DFT results

Ag$_{2}$CaGeSi(100) surface (I4mm, tetragonal), 8.5 Å film | HSE03 (remark: doubtful) | average DOS within approximately ±0.2 eV of the Fermi level: 0.319 states/eV per atom